Q: What does GGA-PBEsol give for ordered Sc0.75Al0.25N (#166)?
A: The elastic constant C44 is 149.5 GPa.